DFT results

compound  symmetry  system  measured  method  result
paratellurite (TeO$_2$)  -  -  size of the birefringence 0.16 (paratellurite, single crystal, at 589 nm), refractive index 2.26 (at 633 nm)  r²SCAN, of the electrons alone, at long wavelengths  birefringence 0.146; refractive index 2.261
AsSeI  Pmn2$_1$, no. 31  gap: own, wavelength: 589, thickness: 500  -  r²SCAN with independent particles and r²SCAN's gap  electronic permittivity by independent particles 12.76